First-principles data

* amorphous indium gallium oxide with an atomic In:Ga ratio of 1:1, In atom (bonded to 6 O; 3.06 Å from the defect) at interstitial H (charge -1; as a hydroxyl; nearest metals Ga at 2.6 Å, In at 2.7 Å, In at 2.9 Å, In at 2.9 Å and Ga at 2.9 Å): LAK on r2SCAN geometries (remark: such values missed their lab check, which had only other elements; a learned potential made the glass; metals trap two of the electrons, and in HSE06 such forms are almost never as stable as charge +1) ¹¹⁵In quadrupolar coupling constant C_Q -159 MHz
* amorphous In-Ga-Zn oxide (In:Ga:Zn = 2:1:2), In atom (bonded to 6 O; 3.86 Å from the defect) at an O vacancy holding one H (charge +1; as H on metal; the missing O was bonded to 2 Ga and 1 Zn; nearest metals Ga at 1.7 Å, Zn at 2.1 Å, Ga at 2.8 Å, Zn at 2.9 Å and In at 3.4 Å): DFT-r2SCAN (remark: such values missed their lab check, which had only other elements; a learned potential made the glass; includes a lasting rearrangement of the glass) ¹¹⁵In quadrupolar coupling constant C_Q 202 MHz, quadrupole asymmetry parameter η 0.68